We ran r2SCAN on CsSbO2 (space group C2/c) and found that its number of 2p electrons per oxygen atom in filled states is 5.1 and its mean energy of the filled oxygen 2p states measured from the valence band edge is -2.69 eV.
We ran r2SCAN+rVV10 on Ag3SnTe2 (space group C2/m) and found that its number of 4d electrons per silver atom in filled states is 9.8, its centroid of the occupied Ag 4d PDOS (EF = 0) is -4.90 eV, its number of 5s electrons per tin atom in filled states is 1.7, its centroid of the occupied Sn 5s PDOS (EF = 0) is -7.18 eV, its number of 5p electrons per tin atom in filled states is 2.3 and its centroid of the occupied Sn 5p PDOS (EF = 0) is -3.38 eV.
When Y₅AgZn₂ (space group I4/mcm) is calculated with r2SCAN, the number of 4d electrons per yttrium atom in filled states is 2.2, the centroid of the occupied Y 4d PDOS (EF = 0) is -1.27 eV, the number of 4d electrons per silver atom in filled states is 9.7, the centroid of the occupied Ag 4d PDOS (EF = 0) is -5.17 eV, the number of 3d electrons per zinc atom in filled states is 9.9 and the centroid of the occupied Zn 3d PDOS (EF = 0) is -7.20 eV.
We ran r2SCAN on ZrAl₂Ge₂ (space group Cmcm) and found that its number of 4p electrons per germanium atom in filled states is 2.8 and its centroid of the occupied Ge 4p PDOS (EF = 0) is -3.32 eV.
We ran r2SCAN on Y₂Ti₃Sn₄ (space group Pnma) and found that its number of 4d electrons per yttrium atom in filled states is 2.2, its centroid of the occupied Y 4d PDOS (EF = 0) is -2.16 eV, its number of 3d electrons per titanium atom in filled states is 2.9, its centroid of the occupied Ti 3d PDOS (EF = 0) is -1.35 eV, its number of 5s electrons per tin atom in filled states is 1.4 and its centroid of the occupied Sn 5s PDOS (EF = 0) is -7.79 eV.
When BaFe2Nb2(PO4)6 (space group R3) is calculated with r2SCAN+U, the number of 5p electrons per barium atom in filled states is 5.9, the mean energy of the filled barium 5p states measured from the valence band edge is -10.56 eV, the number of 3d electrons per iron atom in filled states is 5.6, the mean energy of the filled iron 3d states measured from the valence band edge is -5.53 eV, the number of 4d electrons per niobium atom in filled states is 2.5 and the mean energy of the filled niobium 4d states measured from the valence band edge is -4.85 eV.
We ran r2SCAN on Sm3Co4Sn13 (space group Pm-3n) and found that its number of 5p electrons per tin atom in filled states is 2.6 and its centroid of the occupied Sn 5p PDOS (EF = 0) is -3.35 eV.
We ran r2SCAN on Co5RhAl6 (space group Cmmm) and found that its number of 3d electrons per cobalt atom in filled states is 8.1, its centroid of the occupied Co 3d PDOS (EF = 0) is -2.07 eV, its number of 4d electrons per rhodium atom in filled states is 8.5, its centroid of the occupied Rh 4d PDOS (EF = 0) is -3.62 eV, its number of 3p electrons per aluminum atom in filled states is 2.3 and its centroid of the occupied Al 3p PDOS (EF = 0) is -4.48 eV.
When ScS (space group P6₃/mmc) is calculated with r2SCAN, the number of 3d electrons per scandium atom in filled states is 2.0, the centroid of the occupied Sc 3d PDOS (EF = 0) is -3.34 eV, the number of 3p electrons per sulfur atom in filled states is 4.8 and the centroid of the occupied S 3p PDOS (EF = 0) is -5.43 eV.
When La₄RuRh₂ (space group C2/m) is calculated with r2SCAN, the number of 5d electrons per lanthanum atom in filled states is 2.1, the centroid of the occupied La 5d PDOS (EF = 0) is -2.06 eV, the number of 4f electrons per lanthanum atom in filled states is 0.2, the centroid of the occupied La 4f PDOS (EF = 0) is -1.85 eV, the number of 4d electrons per ruthenium atom in filled states is 7.4 and the centroid of the occupied Ru 4d PDOS (EF = 0) is -1.99 eV.
We ran r2SCAN+rVV10 on Ag(C₄H₄N₂)(NO₂) (space group C2/c) and found that its number of 2p electrons per nitrogen atom in filled states is 3.0, its mean energy of the filled nitrogen 2p states measured from the valence band edge is -5.31 eV, its number of 1s electrons per hydrogen atom in filled states is 0.6 and its mean energy of the filled hydrogen 1s states measured from the valence band edge is -6.57 eV.
We ran r2SCAN on KLiCd₃O₄ (space group Cm) and found that its number of 3p electrons per potassium atom in filled states is 5.9, its mean energy of the filled potassium 3p states measured from the valence band edge is -12.35 eV, its number of 4d electrons per cadmium atom in filled states is 9.9, its mean energy of the filled cadmium 4d states measured from the valence band edge is -6.59 eV, its number of 2p electrons per oxygen atom in filled states is 5.3 and its mean energy of the filled oxygen 2p states measured from the valence band edge is -1.57 eV.
We ran r2SCAN on LaPtIn₅ (space group P4/mmm) and found that its number of 5d electrons per lanthanum atom in filled states is 2.5, its centroid of the occupied La 5d PDOS (EF = 0) is -2.57 eV, its number of 4f electrons per lanthanum atom in filled states is 0.2, its centroid of the occupied La 4f PDOS (EF = 0) is -1.12 eV, its number of 5d electrons per platinum atom in filled states is 9.0 and its centroid of the occupied Pt 5d PDOS (EF = 0) is -3.76 eV.
We ran r2SCAN on Y₃Pt₂Ge₃ (space group Cmcm) and found that its number of 4p electrons per germanium atom in filled states is 3.1 and its centroid of the occupied Ge 4p PDOS (EF = 0) is -3.16 eV.
When Hf₂Mo₃Si₄ (space group P2₁/c) is calculated with r2SCAN, the number of 5d electrons per hafnium atom in filled states is 3.2, the centroid of the occupied Hf 5d PDOS (EF = 0) is -3.23 eV, the number of 4d electrons per molybdenum atom in filled states is 5.5, the centroid of the occupied Mo 4d PDOS (EF = 0) is -3.03 eV, the number of 3p electrons per silicon atom in filled states is 2.8 and the centroid of the occupied Si 3p PDOS (EF = 0) is -4.30 eV.
When FeWTe2 (space group P3m1) is calculated with r2SCAN+rVV10, the number of 5p electrons per tellurium atom in filled states is 4.2 and the centroid of the occupied Te 5p PDOS (EF = 0) is -3.70 eV.